We ran r²SCAN with semicore states on a Zn atom (bonded to 4 O at 1.86 to 2.08 Å) in amorphous InGaZnO4 cooled from the melt at 3 K/ps (quenched sample no. 3, free of defects) (remark: such values missed their lab check; a learned potential made the glass; the sign means little, as η is near 1) and found that its quadrupole coupling C_Q of ⁶⁷Zn is 33.2 MHz. When a germanium atom occupying a nitrogen lattice site in beta-trisilicon tetranitride (charge +2, spin 1/2, on the N site with 3 Si at a mean 1.73 Å, about C1 symmetry, nucleus: Si with 3 N at 1.68 to 1.70 Å and 1 Ge at 2.35 Å, 2.35 Å from the atom with the most spin) is calculated with r²SCAN on HSE06 geometries (remark: this charge is never the stable one; the isotropic part lacks core polarization), the isotropic ²⁹Si hyperfine coupling a is -64.6 MHz and the axial ²⁹Si hyperfine coupling b (A∥ = a + 2b) is -16.4 MHz. We ran r²SCAN+rVV10 on the reaction O-H* + HfCp(NMe2)3 → O-Hf(C5H5)(NMe2)2* + HNMe2 (HfCp(NMe2)3 = (cyclopentadienyl)tris(dimethylamido)hafnium) at a full inhibitor layer of trichloro(propyl)silane (bound by Si(nPr)Cl3 + H* → SiC3H7Cl2* + HCl; 2.5 per nm²) on amorphous HfO2 with 6.7 OH per 100 Å² of surface (1.19 nm² surface unit cell) (remark: not checked against measurements; a higher saddle may lie on the way; a spectator ligand has slipped on or left its metal; an unconfirmed saddle; one patch of a glass that a learned potential made) and found that its transition-state energy (relative to the separated reactants) is 1.96 eV, its activation barrier (from the adsorbed state) is 2.74 eV and its shift of the transition-state energy by the inhibitor (inhibited less uninhibited surface, each at its best site) is 3.69 eV. We ran rev-vdW-DF2//r²SCAN+rVV10 on the reaction O-H* + AlMe2(OiPr) → O-AlMe2* + iPrOH (AlMe2(OiPr) = isopropoxodimethylaluminium) at a full inhibitor layer of (dimethylamino)trimethylsilane (bound by SiMe3(NMe2) + H* → SiC3H9* + C2H7N; 2.7 per nm²), less one molecule per cell, on amorphous Al2O3 with 7.2 OH per 100 Å² of surface (1.11 nm² surface unit cell) (remark: not checked against measurements; one patch of a glass that a learned potential made; the slab has a lower form) and found that its transition-state energy (relative to the separated reactants) is -2.12 eV, its activation barrier (from the adsorbed state) is 0.02 eV, its shift of the transition-state energy by the inhibitor (inhibited less uninhibited surface, each at its best site) is 0.03 eV, its reaction energy (from the separated reactants to the adsorbed products) is -2.16 eV and its reaction energy (from the separated reactants to the separated products) is -1.45 eV. We ran HSE06 ΔSCF on r²SCAN geometries on an O atom (neighbours Ga at 1.87 Å (which has 4 O), In at 2.17 Å (5 O), In at 2.21 Å (6 O); 2.96 Å from the defect) at an O vacancy (charge 0; the missing O was bonded to 1 In, 1 Ga and 2 Zn; nearest metals Ga at 1.7 Å, Zn at 1.8 Å, Zn at 1.9 Å, In at 2.6 Å and Ga at 3.3 Å) in a-InGaZnO (In:Ga:Zn = 3:1:2) (remark: not checked against measurements; a learned potential made the glass) and found that its core-level O 1s binding-energy shift (relative to its element's mean in the defect-free film) is 0.22 eV. We ran r²SCAN+rVV10 on the band of the C-N stretch of NH bonded to C and Ru (mixed with the bend of CH bonded to two C and Ru; one mode per cell) at the reacting site after the step aniline → NHPh* + H* (aniline dissociates at a bond to H) on uncovered (0001) face of ruthenium (1.0 nm² supercell) (remark: the product may have lower forms) and found that its mean length of the stretching bonds is 1.360 Å, its Cartesian force constant between the bond's two atoms (along the bond) is 29.4 eV/Å² and its share of the named motion in the band is 46 %. We ran LAK on r²SCAN geometries on a Zn atom (bonded to 5 O; to 4 O without the defect; 2.99 Å from the defect) at an O vacancy holding one H (charge -1; as H on metal; the missing O was bonded to 2 In, 1 Ga and 1 Zn; nearest metals In at 2.1 Å, Zn at 2.1 Å, Ga at 2.1 Å, In at 2.2 Å and Zn at 3.3 Å) in amorphous In-Ga-Zn oxide (In:Ga:Zn = 2:1:3) (remark: such values missed their lab check; a learned potential made the glass; metals trap two of the electrons, and in HSE06 such forms are almost never as stable as charge +1; includes a lasting rearrangement of the glass) and found that its quadrupole coupling C_Q of ⁶⁷Zn is -23.0 MHz. When an isolated pair of neutral C and Re atoms (lowest electronic state found) is calculated with scalar-relativistic r²SCAN, the highest occupied orbital energy (0.5 Å apart) is -3.65 eV, the highest occupied orbital energy (0.6 Å apart) is -3.80 eV, the highest occupied orbital energy (0.7 Å apart) is -4.02 eV, the highest occupied orbital energy (0.8 Å apart) is -3.93 eV, the highest occupied orbital energy (0.9 Å apart) is -3.51 eV and the highest occupied orbital energy (1 Å apart) is -4.27 eV. We ran ωB97M-V//r²SCAN+rVV10 on MeOH adsorbed on fluorinated bixbyite Y2O3(111), with 3.1 bridging F per nm² (coverage 0.52 × 10¹⁴ cm⁻², molecular state) (remark: not checked against measurements) and found that its adsorption energy (negative if bound) is -1.17 eV. When fluorine at an interstitial site in 3C-carborundum (defects of charge +1 at 1×10²⁰ cm⁻³, 300 K, single-mode relaxation time approximation, no scattering by free electrons or holes) is calculated with PBEsol (partly with r²SCAN force constants) + T-matrix and Boltzmann transport (remark: the same calculation in r2SCAN missed its lab check on dopants that give free carriers; the defect's scattering is probably a little low; may not be converged in the phonon mesh; from a small supercell, whose images affect the defect strongly; rough, as an atom is too loosely held to be harmonic), the phonon frequency (below which 50% of the heat is carried) is 4.0 THz and the phonon mean free path (below which 50% of the heat is carried) is 710 nm. When gold at an interstitial site in low quartz (silicon(IV) oxide) (overall spin moment 1 μB when the defect charge is +2, 0 μB when it is +1) is calculated with HSE06 hybrid DFT (remark: such barriers missed their lab check, and real ones can be far lower), the classical capture barrier from the configuration-coordinate curves (hole capture at charge +1) is 0.03 eV and the Marcus capture barrier (hole capture at charge +1) is 0.04 eV. When (cyclopentadienyl)tris(dimethylamido)hafnium adsorbed on a full inhibitor layer of iodoethane (bound by EtI → C2H4* + I* + ½ H2; 2.7 per nm²), less one molecule per cell, on clean (110) facet of W (lateral cell area 1.48 nm², under 10 Pa of gas) is calculated with transition-state theory on r²SCAN+rVV10 (remark: not checked against measurements; the inhibitors move aside, over an unknown barrier; the reference layer relaxed to a lower form; with estimated vibrations), the log10 of the equilibrium fractional coverage by the intact molecule, ignoring reactions (250 °C) is -6.3. When Al-terminated D022 Al3V(001) with a flat, clean surface ((1×1) surface cell) is calculated with PBEsol + Boltzmann transport (remark: the same calculation in r2SCAN missed its lab check on pure metals), the diffuseness 1 - p of electron scattering (share of drift momentum lost, 0 if specular) is 0.022, the added resistivity times thickness per surface of a thick film is 2.98 μΩ cm nm, the diffuseness 1 - p of electron scattering (share of drift momentum lost, 0 if specular) (before relaxation) is 0.026 and the added resistivity times thickness per surface of a thick film (if it were fully diffuse) is 137.67 μΩ cm nm. When the gas-phase reaction Y(vinyl)3 → YH(vinyl)2 + C2H2 is calculated with transition-state theory on ωB97M(2)//PBE0-D3(BJ) (remark: not checked against measurements; the saddle lies below the separated products), the log10 of the high-pressure rate constant in s⁻¹ (200 °C) is -3.8, the log10 of the high-pressure rate constant in s⁻¹ (300 °C) is -0.5 and the log10 of the high-pressure rate constant in s⁻¹ (400 °C) is 1.6. We ran transition-state theory on optB88-vdW//r²SCAN+rVV10 (no better than guessing on published processes) on the initial uptake of tricarbonyl(trimethylenemethane)ruthenium after the inhibitor (dimethylamino)trimethylsilane (100 Pa; a layer with a one-molecule gap in each cell wherever it stays) on bare Ru(0001) versus α-cristobalite SiO2(101) with 4.9 Si-H per nm² (precursor at 10 Pa) (remark: r2SCAN+rVV10 missed its lab check on sticking probabilities; first steps on ideal surfaces, not a film's selectivity; this approach missed its lab check on selectivity; uptake on H-terminated cristobalite may be too high; uptake on Ru(0001) may be too high) and found that its log10 of the uptake rate on Ru(0001) over that on H-terminated cristobalite (150 °C) is 18.9, its log10 of the uptake rate on Ru(0001) over that on H-terminated cristobalite (250 °C) is 15.9 and its log10 of the uptake rate on Ru(0001) over that on H-terminated cristobalite (350 °C) is 13.8. When gaseous BOI⁻ (doublet, anion of: iodooxoboron) is calculated with ωB97X-D3(BJ), the B-O distance is 1.230 Å, the B-I distance is 2.504 Å and the I-B-O angle is 131 degrees. When a Zn atom (neighbours O at 1.98, 1.99 and 2.13 Å; H at 1.63 Å; nearest metal Ga at 2.97 Å; 1.63 Å from the defect) at interstitial H (charge -1; as H on metal; nearest metals Zn at 1.6 Å, Ga at 1.8 Å, Zn at 2.8 Å, Zn at 2.9 Å and Ga at 2.9 Å) in amorphous In-Ga-Zn oxide (In:Ga:Zn = 1:3:2) is calculated with HSE06 on r²SCAN geometries (remark: such values missed their lab check; a learned potential made the glass; usually not the lowest form at this charge), the quadrupole coupling C_Q of ⁶⁷Zn is 22.4 MHz and the field-gradient asymmetry η is 0.28. When a nitrogen interstitial in wurtzite gallium mononitride (charge +2, spin 1/2, about C1 symmetry, nucleus: N with 1 N at 1.18 Å and 2 Ga at 2.12 to 2.17 Å, part of the defect and with the most spin) is calculated with r²SCAN on HSE06 geometries, the quadrupole coupling eQVzz/h of ¹⁴N is 4.45 MHz and the net spin on the atom (in its Voronoi cell) is 0.548 electrons. We ran rev-vdW-DF2 on a 6-atom copper cluster adsorbed on the hydrogen-passivated Si0.5Ge0.5(100)-(2×1) surface (one H on every dimer atom) (lowest total energy among the structures sampled, no cluster-surface reaction) (remark: the same calculation in r2SCAN+rVV10 missed its lab check; a larger cell may hold a lower, longer shape; rests on an intact structure that is metastable against reacting with the surface) and found that its energy per atom relative to the bulk metal is 1.14 eV, its binding energy per atom against free atoms (positive if bound) is 2.46 eV, its energy to split into adsorbed clusters of 4 and 2 atoms is 1.00 eV and its energy to split into adsorbed clusters of 3 and 3 atoms is 1.29 eV. When the transition state of the gas-phase ligand exchange Ni(EtCp)2 + AlH3 → NiH(EtCp) + AlH2(EtCp) (triplet channel, reaction step 1 of 2) is calculated with ωB97X-D3(BJ), the Al-C distance (bond that the reaction forms) is 2.26 Å and the Al-C Mayer bond order (bond that the reaction forms) is 0.47. We ran r2SCAN meta-GGA on Mn on Zr's site in ZrO2 (Pca21) and found that its Bader charge of the Mn atom (defect charge 0) is 2.00 e, its Bader charge of the Mn atom (defect charge -1) is 1.83 e and its Bader charge of the Mn atom (defect charge -2) is 1.56 e. When Al(CH3CH(CH2)CH3)2F adsorbed on Al-terminated γ-TiAl(110) is calculated with detailed balance with unit sticking on r²SCAN+rVV10//rev-vdW-DF2 (remark: the same calculation in rev-vdW-DF2 missed its lab check on binding energies; the slab's lower magnetic state isn't used), the log10 of the desorption rate constant in s⁻¹ (200 °C) is -1.0, the log10 of the desorption rate constant in s⁻¹ (300 °C) is 2.4 and the log10 of the desorption rate constant in s⁻¹ (400 °C) is 4.9. We ran HSE06 ΔSCF on r²SCAN+rVV10 geometries on a C atom (bonded to H and 2 C; one of 5 alike) of intact adsorbed aniline on bare MgO(100) surface (0.71 nm⁻² coverage) (remark: not checked against measurements) and found that its core-level C 1s binding-energy shift (relative to C bonded to H and 2 C in gaseous aniline, 1.39 and 1.40 Å from its heavy neighbours) is -0.24 eV. When the aqueous cleavage of the Si-O bond of Si(OH)2F-OSiH3 (a cluster model of SiO2) by water (helped by HF) (3 further explicit waters, etchant at 1 mol/L, associative path) is calculated with ωB97M-V/SMD//B3LYP-D4 (remark: this method missed its lab check; the change with temperature is unreliable), the Gibbs energy barrier at 80 °C (largest rise from the reactants or any minimum reached first) is 79.1 kJ/mol and the log10 of the Eyring rate per bond in s⁻¹ (80 °C, 1 mol/L of etchant) is 1.2.